First-principles data

rhombohedral Ba1 La1 Rh1 (R-3m) by r²SCAN+rVV10 → Ba 5p orbital occupancy per atom 5.9, occupied Ba 5p band center relative to the Fermi level -14.00 eV, La 5d orbital occupancy per atom 2.1, occupied La 5d band center relative to the Fermi level -1.91 eV, La 4f orbital occupancy per atom 0.2, occupied La 4f band center relative to the Fermi level -2.21 eV
tetragonal Ge1 Li4 O10 Si1 V2 (P-4m2) by r²SCAN+U → Si 3p orbital occupancy per atom 0.9, occupied Si 3p band centre relative to the VBM -5.47 eV, O 2p orbital occupancy per atom 5.1, occupied O 2p band centre relative to the VBM -3.91 eV
orthorhombic Al1 Au1 Ce1 (Pnma) by r2SCAN → Al 3p orbital occupancy per atom 2.3, occupied Al 3p band center relative to the Fermi level -2.34 eV
tetragonal Hf1 Nb2 Pd9 (I4/mmm) by r2SCAN → Hf 5d orbital occupancy per atom 2.8, occupied Hf 5d band center relative to the Fermi level -3.03 eV, Nb 4d orbital occupancy per atom 4.0, occupied Nb 4d band center relative to the Fermi level -3.04 eV, Pd 4d orbital occupancy per atom 9.2, occupied Pd 4d band center relative to the Fermi level -3.39 eV
Au7Sb3 (Immm) by r2SCAN → Au 5d orbital occupancy per atom 9.7, occupied Au 5d band center relative to the Fermi level -4.52 eV, Sb 5s orbital occupancy per atom 1.8, occupied Sb 5s band center relative to the Fermi level -9.40 eV, Sb 5p orbital occupancy per atom 3.4, occupied Sb 5p band center relative to the Fermi level -3.71 eV
rhombohedral B2 C1 U1 (R-3m) by r2SCAN → U 6d orbital occupancy per atom 2.3, occupied U 6d band center relative to the Fermi level -4.31 eV, U 5f orbital occupancy per atom 2.9, occupied U 5f band center relative to the Fermi level -0.90 eV, B 2p orbital occupancy per atom 2.3, occupied B 2p band center relative to the Fermi level -4.80 eV
orthorhombic Au5 Ni1 Zn6 (Immm) by r2SCAN → Ni 3d orbital occupancy per atom 9.1, occupied Ni 3d band center relative to the Fermi level -1.49 eV, Au 5d orbital occupancy per atom 9.8, occupied Au 5d band center relative to the Fermi level -5.17 eV, Zn 3d orbital occupancy per atom 10, occupied Zn 3d band center relative to the Fermi level -7.81 eV
orthorhombic F6 Fe2 Mg1 (Pnnm) by r²SCAN+U → Fe 3d orbital occupancy per atom 6.1, occupied Fe 3d band centre relative to the VBM -3.31 eV, F 2p orbital occupancy per atom 5.8, occupied F 2p band centre relative to the VBM -5.32 eV